DFT results

Measurements on Be2(BO3)(OH) (hambergite, Pbca) find a density of 2.35 g/cm³ (298 K). At the r2SCAN+rVV10 level, Be2(BO3)(OH) (C2) shows a D_calc of 2.22 g/cm³ and a crystal binding energy relative to isolated atoms of 6.01 eV per atom.
According to r2SCAN+U, AlCr7O12 (P3) has a D_calc of 5.07 g/cm³ and a decomposition energy (negative if stable) of 40 meV/atom.
According to r2SCAN+rVV10, Sn3O2 (C2) has a D_calc of 6.00 g/cm³, a decomposition energy (negative if stable) of 72 meV/atom, a crystal binding energy relative to isolated atoms of 4.32 eV per atom and a density of states at the Fermi energy of 0.02 per eV per atom.
At the r²SCAN level, Sr2YBiSe5 (Pnma) shows a D_calc of 5.40 g/cm³, a decomposition energy (negative if stable) of 35 meV/atom and a crystal binding energy relative to isolated atoms of 4.28 eV per atom.
At the r2SCAN+rVV10 level, Mn6As2Te3 (Cmme) shows a D_calc of 5.34 g/cm³, a decomposition energy (negative if stable) of 10 meV/atom and a crystal binding energy relative to isolated atoms of 3.61 eV per atom.
As measured, FeMoO4 (β (MnMoO4 type, monoclinic), C2/m) has a density of 4.368 g/cm³ (X-ray density). According to r2SCAN+U, FeMoO4 (P-1) has a D_calc of 5.46 g/cm³ and a decomposition energy (negative if stable) of 43 meV/atom.
According to r2SCAN+rVV10, Ti2SnO5 (Pnma) has a D_calc of 5.27 g/cm³, a decomposition energy (negative if stable) of 103 meV/atom and a crystal binding energy relative to isolated atoms of 6.24 eV per atom.
At the r²SCAN level, BaCr2SnS5 (P-1) shows a D_calc of 4.07 g/cm³, a decomposition energy (negative if stable) of 61 meV/atom and a crystal binding energy relative to isolated atoms of 4.21 eV per atom.
At the r2SCAN+rVV10 level, FeNbTe2 (P3m1) shows a D_calc of 6.84 g/cm³, a decomposition energy (negative if stable) of 109 meV/atom, a crystal binding energy relative to isolated atoms of 4.48 eV per atom and a density of states at the Fermi energy of 0.18 per eV per atom.
According to r²SCAN, YInN2 (Pmn2_1) has a D_calc of 6.34 g/cm³, a decomposition energy (negative if stable) of 31 meV/atom, a crystal binding energy relative to isolated atoms of 5.02 eV per atom and a density of states at the Fermi energy of 0.01 per eV per atom.
According to r2SCAN+U+rVV10, NiTeO3 (Pnma) has a D_calc of 6.74 g/cm³.
At the r²SCAN level, FeRh2H (Immm) shows a D_calc of 10.21 g/cm³, a decomposition energy (negative if stable) of 134 meV/atom, a crystal binding energy relative to isolated atoms of 4.47 eV per atom and a density of states at the Fermi energy of 0.86 per eV per atom.
At the r²SCAN level, Ag5PO4 (Pmn2_1) shows a D_calc of 7.61 g/cm³, a decomposition energy (negative if stable) of -5 meV/atom, a crystal binding energy relative to isolated atoms of 3.90 eV per atom and a density of states at the Fermi energy of 0.06 per eV per atom.
At the r²SCAN level, Cu2RuWO6 (R-3) shows a D_calc of 8.08 g/cm³, a decomposition energy (negative if stable) of 115 meV/atom, a crystal binding energy relative to isolated atoms of 5.23 eV per atom and a density of states at the Fermi energy of 0.27 per eV per atom.
At the r²SCAN level, Ag2GaBO4 (P-1) shows a D_calc of 6.67 g/cm³, a decomposition energy (negative if stable) of 61 meV/atom and a crystal binding energy relative to isolated atoms of 4.76 eV per atom.
At the optB86b-vdW level, AuSe2 (Pbca) (no spin) shows a D_calc of 8.29 g/cm³ and a density of states at the Fermi energy of 0.56 per eV per atom.
At the r²SCAN level, pyrochlore Cd2Ru2O7 shows a D_calc of 6.88 g/cm³, a decomposition energy (negative if stable) of -99 meV/atom and a crystal binding energy relative to isolated atoms of 4.36 eV per atom.
According to r2SCAN+rVV10, LaAsSe (Pnma) has a D_calc of 6.36 g/cm³, a decomposition energy (negative if stable) of 13 meV/atom, a crystal binding energy relative to isolated atoms of 5.13 eV per atom and a density of states at the Fermi energy of 0.00 per eV per atom.
According to r²SCAN, In3C2 (Pmmm) has a D_calc of 6.25 g/cm³, a crystal binding energy relative to isolated atoms of 4.38 eV per atom and a density of states at the Fermi energy of 0.304 per eV per atom.
At the r2SCAN+rVV10 level, KTlBr4 (Pnma) shows a D_calc of 4.21 g/cm³, a decomposition energy (negative if stable) of 31 meV/atom and a crystal binding energy relative to isolated atoms of 2.57 eV per atom.
At the r²SCAN level, NaCrN2 (I-42d) (no spin) shows a D_calc of 3.25 g/cm³, a crystal binding energy relative to isolated atoms of 4.00 eV per atom and a density of states at the Fermi energy of 0.501 per eV per atom.
According to r2SCAN+rVV10, MgAuO2(NO3) (Pbca) (no spin) has a D_calc of 5.32 g/cm³ and a crystal binding energy relative to isolated atoms of 4.07 eV per atom.
At the r²SCAN level, Hf2Fe2Be15 (R-3m) shows a D_calc of 5.51 g/cm³, a decomposition energy (negative if stable) of 37 meV/atom, a crystal binding energy relative to isolated atoms of 4.37 eV per atom and a density of states at the Fermi energy of 0.29 per eV per atom.
According to r²SCAN, Ge3WN6 (Cm) has a D_calc of 7.43 g/cm³, a decomposition energy (negative if stable) of 231 meV/atom, a crystal binding energy relative to isolated atoms of 4.86 eV per atom and a density of states at the Fermi energy of 0.03 per eV per atom.
At the r2SCAN+rVV10 level, AgAu2BiO (P1) shows a D_calc of 12.66 g/cm³, a decomposition energy (negative if stable) of 61 meV/atom, a crystal binding energy relative to isolated atoms of 3.66 eV per atom and a density of states at the Fermi energy of 0.19 per eV per atom.
At the r²SCAN level, BaHgGe2O6 (P2_1) shows a D_calc of 5.57 g/cm³, a decomposition energy (negative if stable) of 62 meV/atom and a crystal binding energy relative to isolated atoms of 4.56 eV per atom.
According to r2SCAN+U, GaVF3 (Imma) has a D_calc of 4.24 g/cm³ and a decomposition energy (negative if stable) of 185 meV/atom.
According to r²SCAN, YHf3N5 (C2/m) has a D_calc of 10.14 g/cm³, a decomposition energy (negative if stable) of -11 meV/atom, a crystal binding energy relative to isolated atoms of 7.16 eV per atom and a density of states at the Fermi energy of 0.01 per eV per atom.
According to r2SCAN+rVV10, Hf2WO7 (P4/nmm) has a D_calc of 7.39 g/cm³, a decomposition energy (negative if stable) of 294 meV/atom and a crystal binding energy relative to isolated atoms of 7.13 eV per atom.
At the r²SCAN level, PdHf2O6 (Pca2_1) shows a D_calc of 9.18 g/cm³, a decomposition energy (negative if stable) of 33 meV/atom and a crystal binding energy relative to isolated atoms of 6.41 eV per atom.
At the r²SCAN level, Hf6V2Ge (P-62m) shows a D_calc of 11.50 g/cm³, a decomposition energy (negative if stable) of 133 meV/atom, a crystal binding energy relative to isolated atoms of 5.82 eV per atom and a density of states at the Fermi energy of 0.76 per eV per atom.
In experiments on NaNbO3 (orthorhombic, Pbcm), the density is 4.55 g/cm³. According to r²SCAN, NaNbO3 (Cmcm) has a D_calc of 4.63 g/cm³, a decomposition energy (negative if stable) of 74 meV/atom and a crystal binding energy relative to isolated atoms of 5.87 eV per atom.